According to r2SCAN-D4//ωB97X-D3(BJ), the gas-phase abstraction Rh(Me-amd)(CO)2 + H → Rh(CH3NC(CH3)NCH2)(CO)2 + H2 (Me-amd: N,N'-dimethylacetamidinate) (remark: the same calculation in ωB97M-V missed its lab check on transition metals' reaction enthalpies) has a H(products) − H(reactants) at 298 K of -89.8 kJ/mol.
At the ωB97M-V//PBE0-D3(BJ) level, the gas-phase reaction Si(vinyl)(NMe2)3 → SiH(NMe2)3 + C2H2 (remark: not checked against measurements) shows a molar enthalpy of reaction, Δ_rH_m, at 298 K of 185.7 kJ/mol, a ΔG_r at 298 K and 1 bar of 143 kJ/mol, a ΔG_r at 500 K and 1 bar of 112 kJ/mol and a ΔG_r at 700 K and 1 bar of 82 kJ/mol.
At the r2SCAN+rVV10//PBE0-D3(BJ) level, the gas-phase reaction Al(N(CH3)2)(C2H5)2 → Al(N(CH3)2)(C2H5) + C2H5 (remark: not checked against measurements) shows a 298 K enthalpy of reaction of 290.3 kJ/mol.
At the r2SCAN-D4//ωB97X-D3(BJ) level, the vapor-phase ligand metathesis of MoI4 with AlH3 giving MoHI3 and AlH2I (remark: not checked against measurements) shows a H(products) − H(reactants) at 298 K of -20.4 kJ/mol.